{"formula": "TlBr(110)/RuSi(110) heterointerface", "xc": "r²SCAN+rVV10 with HSE06 band edges", "valence band offset (TlBr relative to RuSi) [eV]": -1.22, "conduction band offset (TlBr relative to RuSi) [eV]": -0.0668}
{"formula": "NaBr(100)/InAs(110) heterointerface", "xc": "r²SCAN+rVV10 with HSE06 band edges", "valence band offset (NaBr relative to InAs) [eV]": -2.45, "conduction band offset (NaBr relative to InAs) [eV]": 2.60}
{"formula": "P63/mmc WSe2(0001) on F-43m BeSe(110)", "xc": "r²SCAN+rVV10 with HSE06 band edges", "valence band offset (WSe2 relative to BeSe) [eV]": 1.33, "conduction band offset (WSe2 relative to BeSe) [eV]": -0.591}
{"formula": "Bi2Ti4O11(100)/Ba3SiO5(001) heterointerface", "xc": "r²SCAN+rVV10 with HSE06 band edges", "valence band offset (Bi2Ti4O11 relative to Ba3SiO5) [eV]": -1.25, "conduction band offset (Bi2Ti4O11 relative to Ba3SiO5) [eV]": -2.63}
{"formula": "Mg2Ge(111)/MoSe2(0001) heterointerface", "xc": "r²SCAN+rVV10 with HSE06 band edges", "valence band offset (Mg2Ge relative to MoSe2) [eV]": 1.13, "conduction band offset (Mg2Ge relative to MoSe2) [eV]": 0.147}
{"formula": "CoCr2O4(110)/InAs(110) heterointerface", "xc": "r²SCAN+rVV10 with HSE06 band edges", "valence band offset (CoCr2O4 relative to InAs) [eV]": -1.46, "conduction band offset (CoCr2O4 relative to InAs) [eV]": 2.10}
{"formula": "GeSb2Te4(0001)/AgGaTe2(101) heterointerface", "xc": "r²SCAN+rVV10 with HSE06 band edges", "valence band offset (GeSb2Te4 relative to AgGaTe2) [eV]": 0.233, "conduction band offset (GeSb2Te4 relative to AgGaTe2) [eV]": -0.598}
{"formula": "R-3m NaHoS2(10-14) on Immm Rb2PtS2(001), fit 3", "xc": "r²SCAN+rVV10 with HSE06 band edges", "remark": "4f levels left out", "valence band offset (NaHoS2 relative to Rb2PtS2) [eV]": -2.52, "conduction band offset (NaHoS2 relative to Rb2PtS2) [eV]": -1.82}
{"formula": "F-43m GaAs(110) on Fm-3m Rb2Se(110)", "xc": "r²SCAN+rVV10 with HSE06 band edges", "valence band offset (GaAs relative to Rb2Se) [eV]": 1.61, "conduction band offset (GaAs relative to Rb2Se) [eV]": 0.286}
{"formula": "YCuS2(001)/Nd2O2Se(0001) heterointerface, fit 2", "xc": "r²SCAN+rVV10 with HSE06 band edges", "remark": "4f levels left out", "valence band offset (YCuS2 relative to Nd2O2Se) [eV]": -1.13, "conduction band offset (YCuS2 relative to Nd2O2Se) [eV]": -1.47}
{"formula": "InGaAs2(112) [zincblende (110)]/CuInSe2(110) heterointerface, fit 2", "xc": "r²SCAN+rVV10 with HSE06 band edges", "valence band offset (InGaAs2 relative to CuInSe2) [eV]": 0.348, "conduction band offset (InGaAs2 relative to CuInSe2) [eV]": 0.166}
{"formula": "P21/m HfS3(001) on F-43m AlSb(110)", "xc": "r²SCAN+rVV10 with HSE06 band edges", "valence band offset (HfS3 relative to AlSb) [eV]": -0.733, "conduction band offset (HfS3 relative to AlSb) [eV]": -0.349}